When thermal ALD of Ru on Ru(0001) from Ru(CH2CHCH2)2(cod), then N2O (doses: 10 Pa for 2 s then 100 Pa for 10 s, with 5 s purges, cod: 1,5-cyclooctadiene) is calculated with a mean-field microkinetic model on r²SCAN+rVV10//rev-vdW-DF2 (worse than guessing on published processes) (remark: this model missed its lab check; the model has no sink for the precursor's carbon, so any that stays limits growth; no growth of Ru, with solid RuO2 favoured; that may be false, as this functional puts deposition too far uphill), the net Ru GPC at 300 °C is 0.00 atoms/nm².